Calculated properties

bare CoSi2(111), ending in a Si-Co-Si trilayer, C atom (bonded to 3 H and C; one of 3 alike) of intact adsorbed tBuNH2, coverage 0.91 per nm² / r2SCAN ΔSCF on r2SCAN+rVV10 geometries (remark: not checked against measurements; the hole is probably overscreened in this small cell) / core-level C 1s binding-energy shift (relative to C bonded to 3 H and C in gaseous tBuNH2, after adding the adsorbate-free surface's work function): -0.06 eV / final-state (screening) part of the C 1s shift (relative to C bonded to 3 H and C in gaseous tBuNH2, after adding the adsorbate-free surface's work function): -1.75 eV
clean cubic TaN(100) in a distorted geometry, C atom (bonded to H, 2 C and Hf; one of 5 alike) of intact adsorbed HfCp(NMe2)3, surface coverage 0.65 nm⁻² / r2SCAN ΔSCF on r2SCAN+rVV10 geometries (remark: not checked against measurements; the thin slab distorts; the surface is metastable, as it has a lower form; the slab is probably too thin, so it may be 0.4 eV off; a bond of the surface opens; the hole is probably overscreened in this small cell; a charge-transfer final state, so the main line may lie higher) / core-level C 1s binding-energy shift (relative to C bonded to H, 2 C and Hf in gaseous HfCp(NMe2)3, after adding the adsorbate-free surface's work function): -1.39 eV / final-state (screening) part of the C 1s shift (relative to C bonded to H, 2 C and Hf in gaseous HfCp(NMe2)3, after adding the adsorbate-free surface's work function): -1.71 eV
amorphous HfO₂ surface at a coverage of 6.7 OH per nm², C atom (bonded to H, C and N; one of 2 alike) of intact adsorbed 1,3-dimethylimidazol-2-ylidene, surface coverage 0.84 nm⁻² / HSE06 ΔSCF on r2SCAN+rVV10 geometries (remark: not checked against measurements; one small patch, and a learned potential made the glass) / core-level C 1s binding-energy shift (relative to C bonded to H, C and N in gaseous IMe): -0.11 eV
bare Ru(0001) surface, C atom (in C9H10O3Ru; bonded to O and Ru, and to 3 Ru of the surface) of reacted tricarbonyl(2,3-dimethylbutadiene)ruthenium (split into C8H10O2Ru (on Ru) and CO (on Ru)), surface coverage 0.99 nm⁻² / PBEsol ΔSCF on r2SCAN+rVV10 geometries (remark: not checked against measurements; other products may be lower) / core-level C 1s binding-energy shift (relative to C bonded to O and Ru in gaseous Ru(dmbd)(CO)3, after adding the adsorbate-free surface's work function): -2.50 eV
Si(100)-(2×1), with one H on each dimer atom, C atom (in C6H15O3Si; bonded to 3 H and C; one of 3 alike) of the adsorbed product of the step Si-H* + Si(OEt)4 → Si-Si(OEt)3* + EtOH, coverage 0.85 per nm² / r2SCAN ΔSCF on r2SCAN+rVV10 geometries (remark: not checked against measurements; the product may have lower forms) / core-level C 1s binding-energy shift (relative to C bonded to 3 H and C in gaseous Si(OEt)4): -0.62 eV / initial-state part of the C 1s shift (relative to C bonded to 3 H and C in gaseous Si(OEt)4): 0.42 eV / final-state (screening) part of the C 1s shift (relative to C bonded to 3 H and C in gaseous Si(OEt)4): -1.04 eV
amorphous SiO₂ surface at a coverage of 4.1 OH per nm², C atom (in C2H2; bonded to H and C, and to O of the surface) of reacted C2H2 (inserted into a surface Si-O bond), surface coverage 0.69 nm⁻² / PBEsol ΔSCF on r2SCAN+rVV10 geometries (remark: not checked against measurements; one small patch, and a learned potential made the glass; the surface is metastable, as it has a lower form; other products may be lower) / core-level C 1s binding-energy shift (relative to C bonded to H and C in gaseous C2H2): 1.00 eV
O-terminated TiN(111) (1 ML of O on the sites of the next N layer, with H on one third of the O atoms), C atom (bonded to O and 2 C, and to Ti of the surface) of intact adsorbed hexafluoroacetylacetone (enol), surface coverage 1.08 nm⁻² / PBEsol ΔSCF on r2SCAN+rVV10 geometries (remark: not checked against measurements; an idealized termination; a bond of the surface opens) / core-level C 1s binding-energy shift (relative to C bonded to O and 2 C in gaseous Hhfac, 1.23, 1.43 and 1.54 Å from its heavy neighbours, after adding the adsorbate-free surface's work function): -5.13 eV
bare, unpassivated (0001) surface of the α polymorph of Al₂O₃, C atom (bonded to 2 H, C and Ga; one of 2 alike) of intact adsorbed GaEt3, surface coverage 0.73 nm⁻² / r2SCAN ΔSCF on r2SCAN+rVV10 geometries (remark: not checked against measurements; at best metastable, as a reacted form is lower) / core-level C 1s binding-energy shift (relative to C bonded to 2 H, C and Ga in gaseous GaEt3): -0.27 eV / initial-state part of the C 1s shift (relative to C bonded to 2 H, C and Ga in gaseous GaEt3): 0.64 eV / final-state (screening) part of the C 1s shift (relative to C bonded to 2 H, C and Ga in gaseous GaEt3): -0.91 eV
bare W(110) surface, C atom (in C2H6Al; bonded to 3 H and Al) of the adsorbed product of the step AlMe3 → AlMe2* + Me*, surface coverage 0.88 nm⁻² / PBEsol ΔSCF on r2SCAN+rVV10 geometries (remark: not checked against measurements; the product may have lower forms) / core-level C 1s binding-energy shift (relative to C bonded to 3 H and Al in gaseous AlMe3, after adding the adsorbate-free surface's work function): -1.24 eV
bare a-InGaZnO₄ surface, C atom (in C4H10Ga; bonded to 2 H, C and Ga; C-C 1.53 Å, C-Ga 1.96 Å) of reacted GaEt3 (split into C4H10Ga (on O) and C2H5 (on Ga)), surface coverage 0.86 nm⁻² / HSE06 ΔSCF on r2SCAN+rVV10 geometries (remark: not checked against measurements; one small patch, and a learned potential made the glass; other products may be lower) / core-level C 1s binding-energy shift (relative to C bonded to 2 H, C and Ga in gaseous GaEt3): -0.47 eV
bare Cu(111) surface, C atom (bonded to 2 C and S) of intact adsorbed PhSH, surface coverage 1.14 nm⁻² / PBEsol ΔSCF on r2SCAN+rVV10 geometries (remark: not checked against measurements) / core-level C 1s binding-energy shift (relative to C bonded to 2 C and S in gaseous PhSH, after adding the adsorbate-free surface's work function): -1.09 eV
hydroxylated monoclinic ZrO2(-111), with 4.5 bridging OH per nm², C atom (in C9H17N2Zr; bonded to 3 H and N; one of 4 alike) of the adsorbed product of the step O-H* + ZrCp(NMe2)3 → O-Zr(C5H5)(NMe2)2* + HNMe2, coverage 0.75 per nm² / HSE06 ΔSCF on r2SCAN+rVV10 geometries (remark: not checked against measurements; the product may have lower forms) / core-level C 1s binding-energy shift (relative to C bonded to 3 H and N in gaseous ZrCp(NMe2)3): -0.83 eV
Mo(110) slab with a p(2×1) array of O adatoms in threefold-coordinated hollows (½ monolayer), C atom (bonded to 2 H and 2 C; C-C 1.52 Å) of intact adsorbed BuSH, surface coverage 0.89 nm⁻² / r2SCAN ΔSCF on r2SCAN+rVV10 geometries (remark: not checked against measurements; at best metastable, as a reacted form is lower; the hole is probably overscreened in this small cell) / core-level C 1s binding-energy shift (relative to C bonded to 2 H and 2 C in gaseous BuSH, 1.52 and 1.53 Å from its heavy neighbours, after adding the adsorbate-free surface's work function): -0.62 eV / final-state (screening) part of the C 1s shift (relative to C bonded to 2 H and 2 C in gaseous BuSH, 1.52 and 1.53 Å from its heavy neighbours, after adding the adsorbate-free surface's work function): -1.58 eV
clean (010)-oriented NiSi surface (Pnma convention, b shorter than a and c), C atom (bonded to 3 H and C) of intact adsorbed EtOH, surface coverage 0.89 nm⁻² / RPBE ΔSCF on r2SCAN+rVV10 geometries (remark: not checked against measurements; the thin slab distorts; the surface is metastable, as it has a lower form; the hole is probably overscreened in this small cell) / core-level C 1s binding-energy shift (relative to C bonded to 3 H and C in gaseous EtOH, after adding the adsorbate-free surface's work function): -0.52 eV